{"compound": "HgRh2Se4", "space_group": "Fd-3m", "system": "Hg_i", "method": "r2SCAN with HSE06 band edges", "(+/0) CTL above the VBM [eV]": 0.58, "donor ionization energy (+/0) [eV]": 0.37}